First-principles data

## N_O + F near the interface of amorphous Al2O3 on amorphous InGaZnO4, 6.5 Å into the a-InGaZnO4 from interface 1
r2SCAN meta-GGA results
remark: one site in one model; one charge is only metastable; the glass itself may hold the carrier; includes a wider rearrangement of the stack; its depth differs with its charge; the same calculation in HSE06 missed its lab check
defect level (+3/+2) above EV of a-InGaZnO4: 1.89 eV

## oxygen-vacancy–hydrogen complex near the amorphous SiO2/amorphous InGaZnO4 interface (model no. 2), 0.5 Å into the a-InGaZnO4 from interface 2
r2SCAN meta-GGA results
remark: one site in one model; the glass itself may hold the carrier; the passivant doesn't stay bonded at the defect; includes a wider rearrangement of the stack; the same calculation in HSE06 missed its lab check
defect level (+3/+1) above EV of a-InGaZnO4: 1.39 eV